Computed values

With PBEsol, we obtain for monoclinic BeMgPb4S6 [Cm, No. 8] a mean electron mass of 0.29 electron masses.
With HSE06+BSE, we obtain for rhombohedral InMg2O6Sb [R3, No. 146] (under uniaxial strain of -2% in the [0001] direction) a reflectance at 589 nm of 11.04 % and a refractive index at 589 nm of 1.995.